AlAsO4 (space group C2221) | AFQMC on cohesion (against r2SCAN) | change in cohesive energy on going from DFT to auxiliary-field QMC 0.03 eV atom⁻¹